First-principles data

| Compound | Space group | Functional | Result |
|---|---|---|---|
| Sr-Pd-Ga compound Sr3Pd2Ga3 | Cmcm, #63 | r2SCAN meta-GGA | mean Bader basin volume (Sr) 20.9 Å³; mean Bader basin volume (Pd) 27.7 Å³; mean Bader basin volume (Ga) 27.5 Å³ |
| Ba-Pd-Sn compound Ba2Pd2Sn | Fdd2, #43 | r2SCAN meta-GGA | permittivity at 633 nm (ε1) -5.8; permittivity at 633 nm (ε2) 16 |
| MgZrPt2Bi2 | I-42d | r2SCAN meta-GGA | elastic constant (C11) 160 GPa; elastic constant (C12) 81.3 GPa; elastic constant (C13) 79.2 GPa; elastic constant (C33) 162 GPa; elastic constant (C44) 47.9 GPa; elastic constant (C66) 42.3 GPa |
| palladium silver arsenide Pd8AgAs2 | C2/m, #12 | r2SCAN meta-GGA | formation energy -0.25 eV/atom |
| Zr5Si2Se2 | Cmce, #64 | r2SCAN meta-GGA | volume 19.1 Å³/atom |
| Y-Mg-Ag-Al compound Y3Mg3Ag2Al | P-62m, #189 | r2SCAN meta-GGA | permittivity at 633 nm (ε1) -10; permittivity at 633 nm (ε2) 19 |
| Rb2MnGeTe4 | I-42m | r2SCAN+rVV10 | formation energy -0.74 eV/atom |
| Sc-Ag-Ga compound Sc4Ag3Ga2 | C2/m, #12 | r2SCAN meta-GGA | mean Bader charge (Sc) 1.43 e; mean Bader charge (Ag) -1.03 e; mean Bader charge (Ga) -1.31 e |
| barium tin germanide Ba2SnGe2 | Cmmm, #65 | r2SCAN meta-GGA | wavelength (dip in reflectance) 650 nm; reflectance (dip in reflectance) 39 % |
| PuOBr (plutonium oxybromide) | P4/nmm, #129 | r2SCAN+U | quadrupole coupling size (Br) 44.2 MHz; highest NQR line (Br) 22.3 MHz |
| Na2MnNp2S6 | C2/m | r2SCAN meta-GGA | energy above hull 41 meV/atom; cohesive energy 4.52 eV/atom; density 4.80 g/cm³; formation energy with spin-orbit coupling -1.626 eV/atom |
| Sr-Pd-Ga compound Sr4Pd3Ga | Pmm2, #25 | r2SCAN meta-GGA | mean Bader basin volume (Sr) 22.0 Å³; mean Bader basin volume (Pd) 35.7 Å³; mean Bader basin volume (Ga) 33.4 Å³ |